DFT results

Cs2CuAuO4 in Amm2 by DFT-PBEsol => hole conductivity effective mass (directional harmonic mean) 1.974 m0, VRH shear modulus G 11.71 GPa, Hill-averaged Young's modulus 31.29 GPa, ν (Hill average) 0.336, longitudinal wave velocity of the polycrystalline aggregate 2.977 km s⁻¹
AlNbO4 in F-43m by BLYP (remark: doubtful) => hole conductivity effective mass (directional harmonic mean) 2.308 m0
tetragonal CsRb3S2 in No. 115 by DFT-PBEsol => hole conductivity effective mass (directional harmonic mean) 2.087 m0, VRH shear modulus G 7.25 GPa, Hill-averaged Young's modulus 19.05 GPa, second-order elastic constant C11 26.48 GPa, second-order elastic constant C12 14.34 GPa
orthorhombic Sr2Y2AgAuSe6 in No. 38 by HISS => hole conductivity effective mass (directional harmonic mean) 0.460 m0, enthalpy of mixing ΔH_mix from the Cmcm end members SrYAgSe3 and SrYAuSe3 -0.519 meV per atom
rhombohedral AlBNAs in No. 160 by LMBJ => hole conductivity effective mass (directional harmonic mean) 0.329 m0
rhombohedral SrMg2Sb2O8 in No. 148 by PBEsol+D3(BJ) => hole conductivity effective mass (directional harmonic mean) 2.574 m0
tetragonal B7N4P3 in No. 119 by AM05 => hole conductivity effective mass (directional harmonic mean) 0.325 m0
tetragonal BeCdSn2P4 in No. 82 by PBEsol+D3 => hole conductivity effective mass (directional harmonic mean) 0.172 m0
orthorhombic Na2TaNbO6 in No. 44 by DFT-PBEsol (remark: doubtful) => hole conductivity effective mass (directional harmonic mean) 1.638 m0
orthorhombic Bi2SO6 in No. 68 by DFT (LDA) (remark: doubtful) => hole conductivity effective mass (directional harmonic mean) 1.787 m0
tetragonal CsRbCa2P2 in No. 99 by DFT-r2SCAN => hole conductivity effective mass (directional harmonic mean) 0.950 m0
hexagonal NaIBr2 in No. 194 by DFT-PBEsol => hole conductivity effective mass (directional harmonic mean) 1.473 m0, second-order elastic constant C11 11.83 GPa, second-order elastic constant C12 7.11 GPa, second-order elastic constant C13 12.69 GPa, second-order elastic constant C33 52.16 GPa
GeHfO4 in P21/c by WC => hole conductivity effective mass (directional harmonic mean) 1.834 m0
Ag2Ga2Te3S in C2 by DFT (LDA) (remark: doubtful: the gap is so narrow that the bands may be inverted) => hole conductivity effective mass (directional harmonic mean) 0.090 m0
monoclinic Sr2CdC3N6 in No. 12 by DFT-r2SCAN => hole conductivity effective mass (directional harmonic mean) 1.306 m0, VRH shear modulus G 15.30 GPa, Hill-averaged Young's modulus 42.85 GPa, highest Γ-point phonon frequency of the simulation cell 2079 cm^-1, enthalpy of mixing ΔH_mix from the R-3m end members CdCN2 and SrCN2 10.97 meV per atom, ν (Hill average) 0.401
monoclinic BaSrSn2S4 in No. 10 by DFT-r2SCAN => hole conductivity effective mass (directional harmonic mean) 0.511 m0
Sc3In2GaN6 in P3m1 by optPBE-vdW => hole conductivity effective mass (directional harmonic mean) 0.689 m0, VRH shear modulus G 48.82 GPa, Hill-averaged Young's modulus 130.4 GPa, second-order elastic constant C11 214.1 GPa, second-order elastic constant C12 109.1 GPa
triclinic KGaSnSeS3 in No. 1 by mBJ (remark: doubtful) => hole conductivity effective mass (directional harmonic mean) 1.737 m0
triclinic HfTeSe2S2 in No. 2 by r2SCAN+D3(BJ) => hole conductivity effective mass (directional harmonic mean) 0.225 m0, highest Γ-point phonon frequency of the simulation cell 301.0 cm^-1, enthalpy of mixing ΔH_mix from the C2/m end members HfTeSe4 and HfTeS4 3.750 meV per atom
orthorhombic Cs2Rb2TeHI in No. 44 by rev-vdW-DF2 => hole conductivity effective mass (directional harmonic mean) 0.975 m0, VRH shear modulus G 5.83 GPa, Hill-averaged Young's modulus 15.13 GPa, highest Γ-point phonon frequency of the simulation cell 713.0 cm^-1, ν (Hill average) 0.297, longitudinal wave velocity of the polycrystalline aggregate 2.326 km s⁻¹
rhombohedral Ca2TlIO6 in No. 146 by MS-PBEl (remark: doubtful) => hole conductivity effective mass (directional harmonic mean) 4.557 m0
trigonal Al3Ga3P4As2 in No. 156 by DFT (LDA) => hole conductivity effective mass (directional harmonic mean) 0.243 m0
tetragonal NaLiSe in No. 131 by DFT-PBEsol => hole conductivity effective mass (directional harmonic mean) 0.679 m0, VRH shear modulus G 13.55 GPa, Hill-averaged Young's modulus 35.29 GPa, second-order elastic constant C11 53.45 GPa, second-order elastic constant C12 18.21 GPa
cubic LiScPtSi in No. 216 by DFT-r2SCAN => hole conductivity effective mass (directional harmonic mean) 0.331 m0